Compound, Space group, Theory, Result
tetragonal BaCuZnSi2, No. 119, r²SCAN, mean Bader charge (Ba) 1.19 e; mean Bader charge (Cu) -0.16 e; mean Bader charge (Zn) 0.11 e; mean Bader charge (Si) -0.57 e
CaHf3N4, P63/mmc, r²SCAN, mean Bader charge (Ca) 1.38 e; mean Bader charge (Hf) 2.15 e; mean Bader charge (N) -1.96 e
triclinic C14H16O4S, No. 2, r²SCAN+rVV10, mean Bader charge (C) 0.27 e; mean Bader charge (H) 0.05 e; mean Bader charge (O) -1.17 e; mean Bader charge (S) 0.18 e
monoclinic MgCrSiO5, No. 15, r²SCAN+U, mean Bader charge (Mg) 1.79 e; mean Bader charge (Cr) 2.14 e; mean Bader charge (Si) 3.31 e; mean Bader charge (O) -1.45 e
monoclinic Na3Li2PuO6, No. 12, r²SCAN+U, mean Bader charge (Na) 0.87 e; mean Bader charge (Li) 0.91 e; mean Bader charge (Pu) 2.69 e; mean Bader charge (O) -1.18 e
orthorhombic La2ZnGe6, No. 64, r²SCAN, mean Bader charge (La) 1.45 e; mean Bader charge (Zn) 0.16 e; mean Bader charge (Ge) -0.51 e
tetragonal Y2NbIr4Si3, No. 115, r²SCAN, mean Bader charge (Y) 1.81 e; mean Bader charge (Nb) 1.23 e; mean Bader charge (Ir) -1.80 e; mean Bader charge (Si) 0.78 e
LaRh4B, P6/mmm, r²SCAN, mean Bader charge (La) 1.59 e; mean Bader charge (Rh) -0.39 e; mean Bader charge (B) -0.01 e
rhombohedral LiAg2LaCl6, No. 146, r²SCAN+rVV10, mean Bader charge (Li) 0.92 e; mean Bader charge (Ag) 0.61 e; mean Bader charge (La) 2.12 e; mean Bader charge (Cl) -0.71 e
orthorhombic Y6RhIr5, No. 65, r²SCAN, mean Bader charge (Y) 1.68 e; mean Bader charge (Rh) -1.34 e; mean Bader charge (Ir) -1.75 e
hexagonal Hf4GaC2As, No. 187, r²SCAN, mean Bader charge (Hf) 1.76 e; mean Bader charge (Ga) -1.13 e; mean Bader charge (C) -2.25 e; mean Bader charge (As) -1.42 e
ScHf2NbC4, P2/m, r²SCAN, mean Bader charge (Sc) 1.73 e; mean Bader charge (Hf) 2.04 e; mean Bader charge (Nb) 1.93 e; mean Bader charge (C) -1.94 e